Calculations on the gas-phase reaction InMe2(NH2) → InMe(NH2) + Me with r²SCAN-D4//PBE0-D3(BJ) (remark: not checked against measurements) yield a bond dissociation enthalpy at 298 K of 240.3 kJ/mol.
With CCSD(T)//PBE0-D3(BJ), we obtain for the gas-phase reaction GeH3(SMe) → GeH3 + SMe (remark: not checked against measurements) a bond dissociation enthalpy at 298 K of 306.1 kJ/mol.
With CCSD(T)//PBE0-D3(BJ), we obtain for the gas-phase reaction Hf(NMe2)3(OMe) → Hf(NMe2)2(OMe) + NMe2 (remark: not checked against measurements) a bond dissociation enthalpy at 298 K of 392.6 kJ/mol.
With ωB97M-V//PBE0-D3(BJ), we obtain for the gas-phase reaction GeCl2(NMe2)2 → GeCl(NMe2)2 + Cl a bond dissociation enthalpy at 298 K of 396.8 kJ/mol, a ΔrG (298 K, 1 bar) of 353 kJ/mol, a ΔrG (500 K, 1 bar) of 322 kJ/mol and a ΔrG (700 K, 1 bar) of 291 kJ/mol.
With r²SCAN-D4//PBE0-D3(BJ), we obtain for the gas-phase reaction IrF4 → IrF3 + F (remark: not checked against measurements) a bond dissociation enthalpy at 298 K of 422.4 kJ/mol.
Calculations on the gas-phase reaction Hf(NHMe)(NMe2)3 → Hf(NMe2)3 + NHMe with PBE0-D3(BJ) (remark: not checked against measurements) yield a bond dissociation enthalpy at 298 K of 395.1 kJ/mol and a reaction entropy at 298 K and 1 bar of 165 J/(mol K).
Calculations on the gas-phase reaction InCl3(NCMe) → InCl3 + MeCN (NCMe: acetonitrile) with PBE0-D3(BJ) (remark: this method missed its lab check) yield a bond dissociation enthalpy at 298 K of 85.2 kJ/mol and a reaction entropy at 298 K and 1 bar of 128 J/(mol K).
With r²SCAN-D4//PBE0-D3(BJ), we obtain for the gas-phase reaction Cu(hfac)(OH2) → Cu(hfac) + H2O (hfac: hexafluoroacetylacetonato) (remark: this method missed its lab check) a bond dissociation enthalpy at 298 K of 93.4 kJ/mol.
With ωB97M(2)//PBE0-D3(BJ), we obtain for the gas-phase reaction CoCl2(thf) → CoCl2 + THF (thf: tetrahydrofuran) (remark: this method missed its lab check) a bond dissociation enthalpy at 298 K of 91.5 kJ/mol.
With CCSD(T)//PBE0-D3(BJ), we obtain for the gas-phase reaction Pd(PF3)3 → Pd(PF3)2 + PF3 (remark: not checked against measurements) a bond dissociation enthalpy at 298 K of 95.2 kJ/mol.
With r²SCAN-D4//PBE0-D3(BJ), we obtain for the gas-phase reaction BBr3(PMe3) → BBr3 + PMe3 (remark: this method missed its lab check) a bond dissociation enthalpy at 298 K of 148.9 kJ/mol.
With CCSD(T)//PBE0-D3(BJ), we obtain for the gas-phase reaction Si(NMe2)3(NEtMe) → Si(NMe2)3 + NEtMe (remark: not checked against measurements) a bond dissociation enthalpy at 298 K of 418.1 kJ/mol.
Calculations on the gas-phase reaction Ru(chd)(CO)3 → Ru(CO)3 + chd (chd: 1,3-cyclohexadiene) with ωB97M-V//PBE0-D3(BJ) (remark: not checked against measurements) yield a bond dissociation enthalpy at 298 K of 269.5 kJ/mol, a ΔrG (298 K, 1 bar) of 208 kJ/mol, a ΔrG (500 K, 1 bar) of 165 kJ/mol and a ΔrG (700 K, 1 bar) of 122 kJ/mol.
With CCSD(T)//PBE0-D3(BJ), we obtain for the gas-phase reaction ZnCl(NMe2) → ZnCl + NMe2 (remark: not checked against measurements) a bond dissociation enthalpy at 298 K of 297.4 kJ/mol.
With CCSD(T)//PBE0-D3(BJ), we obtain for the gas-phase reaction Ir(EtCp)(cod) → Ir(cod) + EtCp (cod: 1,5-cyclooctadiene) (remark: not checked against measurements) a bond dissociation enthalpy at 298 K of 486.1 kJ/mol.
Calculations on the gas-phase reaction MoCl(OiPr)4 → MoCl(OiPr)3 + OiPr with ωB97M-V//PBE0-D3(BJ) (remark: not checked against measurements) yield a bond dissociation enthalpy at 298 K of 270.1 kJ/mol, a ΔrG (298 K, 1 bar) of 211 kJ/mol, a ΔrG (500 K, 1 bar) of 169 kJ/mol and a ΔrG (700 K, 1 bar) of 128 kJ/mol.
Calculations on the gas-phase reaction Ga(NH2) → Ga + NH2 with r²SCAN-D4//PBE0-D3(BJ) (remark: not checked against measurements) yield a bond dissociation enthalpy at 298 K of 349.2 kJ/mol.
Calculations on the gas-phase reaction AlCl2 → AlCl + Cl with r²SCAN-D4//PBE0-D3(BJ) (remark: not checked against measurements) yield a bond dissociation enthalpy at 298 K of 326.2 kJ/mol.
Calculations on the gas-phase reaction AsI → As + I with PBE0-D3(BJ) yield a bond dissociation enthalpy at 298 K of 212.1 kJ/mol and a reaction entropy at 298 K and 1 bar of 89 J/(mol K).
With ωB97M-V//PBE0-D3(BJ), we obtain for the gas-phase reaction HfCp2(OEt)2 → HfCp2(OEt) + OEt (remark: not checked against measurements) a bond dissociation enthalpy at 298 K of 419.3 kJ/mol, a ΔrG (298 K, 1 bar) of 355 kJ/mol, a ΔrG (500 K, 1 bar) of 310 kJ/mol and a ΔrG (700 K, 1 bar) of 266 kJ/mol.
Calculations on the gas-phase reaction ScCl2(NH2) → ScCl2 + NH2 with PBE0-D3(BJ) (remark: not checked against measurements) yield a bond dissociation enthalpy at 298 K of 413.9 kJ/mol and a reaction entropy at 298 K and 1 bar of 153 J/(mol K).
Calculations on the gas-phase reaction ZnMe(NHtBu) → ZnMe + NHtBu with ωB97M-V//PBE0-D3(BJ) (remark: not checked against measurements) yield a bond dissociation enthalpy at 298 K of 327.9 kJ/mol, a ΔrG (298 K, 1 bar) of 281 kJ/mol, a ΔrG (500 K, 1 bar) of 246 kJ/mol and a ΔrG (700 K, 1 bar) of 211 kJ/mol.
With r²SCAN-D4//PBE0-D3(BJ), we obtain for the gas-phase reaction Ge(CF3)Cl3 → GeCl3 + CF3 a bond dissociation enthalpy at 298 K of 256.3 kJ/mol.
With ωB97M(2)//PBE0-D3(BJ), we obtain for the gas-phase reaction PMe2F → PMe2 + F a bond dissociation enthalpy at 298 K of 500.7 kJ/mol.